At the DFT-PBEsol level, a single Au adatom at a type-A step edge (square microfacet) of Pt(111) shows a distance to the closest Pt atom at the foot of the step of 2.69 Å, a net Bader charge at the bottom of the step of -0.01 e and an absolute Hirshfeld spin moment at the foot of the step of 0.00 μB.